{"formula": "MgNi2AgSc4", "sg": "R-3m", "xc": "PBEsol", "C33 [GPa]": 119.6, "C44 [GPa]": 23.76, "VRH Poisson's ratio": 0.366, "polycrystalline P-wave velocity [km s⁻¹]": 4.979, "S-wave velocity of the polycrystalline material [km s⁻¹]": 2.290, "elastic Debye temperature θ_D [K]": 294.3}
{"formula": "SnCuSr", "sg": "P6_3/mmc", "xc": "vdW-DF-C09", "remark": "doubtful: it relaxed to a cell whose proportions differ from the given one's by over 8%", "C33 [GPa]": 38.85, "C44 [GPa]": 32.38, "VRH Poisson's ratio": 0.278, "polycrystalline P-wave velocity [km s⁻¹]": 3.650, "S-wave velocity of the polycrystalline material [km s⁻¹]": 2.022, "elastic Debye temperature θ_D [K]": 228.0}
{"formula": "YOBr", "sg": "R-3m", "case": "on the lattice of YOCl", "xc": "rev-vdW-DF2", "C33 [GPa]": 115.7, "C44 [GPa]": 30.28, "VRH Poisson's ratio": 0.303}
{"formula": "Hf2TaNbCr8", "sg": "P-4m2", "xc": "r2SCAN", "C33 [GPa]": 328.7, "C44 [GPa]": 93.12, "VRH Poisson's ratio": 0.333, "polycrystalline P-wave velocity [km s⁻¹]": 5.765, "S-wave velocity of the polycrystalline material [km s⁻¹]": 2.883, "elastic Debye temperature θ_D [K]": 398.1}
{"formula": "face-centered cubic zirconium", "xc": "r2SCAN", "C33 [GPa]": 116.1, "C44 [GPa]": 50.58, "VRH Poisson's ratio": 0.326, "polycrystalline P-wave velocity [km s⁻¹]": 4.590, "S-wave velocity of the polycrystalline material [km s⁻¹]": 2.333, "elastic Debye temperature θ_D [K]": 272.5, "experiment": "Zr (P63/mmc): transverse speed of sound = 2.3 km/s; Zr (hexagonal, P63/mmc): longitudinal speed of sound = 4.65 km/s (298 K), Debye temperature = 288 K; Zr (α, hcp, P63/mmc): Poisson's ratio = 0.33 (polycrystal)"}
{"formula": "gallium(III) oxide (Ga2O3)", "sg": "P6_3/mmc", "xc": "PBEsol", "C33 [GPa]": 327.2, "C44 [GPa]": 95.90, "VRH Poisson's ratio": 0.327, "polycrystalline P-wave velocity [km s⁻¹]": 7.132, "S-wave velocity of the polycrystalline material [km s⁻¹]": 3.618, "elastic Debye temperature θ_D [K]": 555.6, "experiment": "Ga2O3 (C2/m): Debye temperature = 738 K; Ga2O3 (β, C2/m): Poisson's ratio = 0.295 (Voigt average from measured single-crystal stiffnesses)"}
{"formula": "2H-tungsten disulphide", "xc": "r2SCAN+rVV10", "C33 [GPa]": 50.63, "C44 [GPa]": 16.09, "VRH Poisson's ratio": 0.214}